Crystal; Space group; System; Method; Remark; Result
CsMgH3; R-3m; Na incorporated on the Mg sublattice (Na_Mg) (site 1 of 2), dopant: Na, 8.33%; PBEsol+D3(BJ); doubtful; "total spin magnetic moment of the cell 0.344 μ_B; highest spin moment of any atom 0.029 μ_B"
MgInGaTe4; I-4; neutral In-on-Ga antisite defect (In_Ga), vs. pure elements, 35 atoms/cell; DFT (r2SCAN); -; defect formation enthalpy ΔH_f -0.1 eV
Co3Ga4; R-3m; Ru incorporated on the Co sublattice (Ru_Co) (11-fold site), 1 out of 12; DFT (r2SCAN); -; density of electronic states g(E) within roughly 0.4 eV on either side of the Fermi level 0.670 states/eV per atom
CaLaCuSSe2; Cmcm; Sc substituting for Ca, 1 in 6; r2SCAN+D3(BJ); -; substitutional energy 1.7 eV
(010) GaAlSSe2 surface; Cc; 23.0 Å thick film; hybrid DFT (HSE06); -; γ_surf 0.3 J/m^2
WCl3Br; Immm; -; r2SCAN+rVV10; -; enthalpy of formation -1.0 eV per atom
platinum disulfide; R-3m; sheet, 3-layer slab; HSE06+D3; -; EA 4.5 eV
HfI3; P-31m; neutral Hf vacancy, 24-atom cell; r2SCAN+D3(BJ); -; "calculated largest gap near E_F 1.057 eV; calculated gap between the highest occupied and lowest unoccupied levels 1.057 eV"
Cs2MoOCl5; I4mm; -; DFT-PBEsol; -; total magnetic moment per atom 0.1 μB/atom
Nb2VC2; -; (001) film, ≈11-Å-thick layer with the outermost V substituted by W, indices in the ordered crystal's lattice basis; optB88-vdW; -; work function φ 3.8 eV
Ta5Nb2C7; R-3m; V substituting for Ta (site 2 of 3), 6.67% V; hybrid DFT (HSE06); -; density of electronic states g(E) within roughly 0.4 eV on either side of the Fermi level 0.280 states/eV per atom
(010) cotunnite-type europium(II) chloride surface; -; 6.6 Å thick film; DFT (r2SCAN); -; total magnetic moment per atom 2.3 μB/atom